Formula; Case; Functional; Remark; Nuclear quadrupole coupling constant C_Q of ⁶⁷Zn [MHz]
amorphous InGaZnO4 quenched at 270 K/ps; "Zn atom (bonded to 4 O; 2.78 Å from the defect) at interstitial H (charge +1; as a hydroxyl; nearest metals Ga at 2.3 Å, Zn at 2.5 Å, Zn at 2.6 Å, Ga at 2.6 Å and Zn at 2.8 Å)"; LAK on r²SCAN geometries; "such values missed their lab check; a learned potential made the glass; includes a lasting rearrangement of the glass; the sign means little, as η is near 1"; 18.4